Simulation summary

Formula, System, Functional, Remark, Quadrupole coupling C_Q of ¹⁷O [MHz]
InGaZnO4 quenched into the amorphous state at 270 K ps⁻¹, "O atom (bonded to 1 In and 2 Ga; 3.53 Å from the defect) at interstitial H (charge +1; as a hydroxyl; nearest metals Ga at 2.3 Å, In at 2.5 Å, Ga at 2.5 Å, Zn at 2.6 Å and Ga at 2.7 Å)", LAK on r2SCAN geometries, such values missed their lab check; a learned potential made the glass, 5.33